First-principles data

Within HISS, an As dopant on an O site in monoclinic hafnium dioxide in P21/c (on the O site with 4 Hf neighbours at a mean 2.20 Å, net spin 0 μB at charge +3 and 1 μB at charge +2, in a metastable form at charge +2) (remark: it has rearranged away from the named sites; one charge is never the lowest (negative U); this method missed its lab check) is found to have a trap level Et − Ev (+3/+2) of 4.44 eV and a trap depth Ec − Et (+3/+2) of 2.14 eV.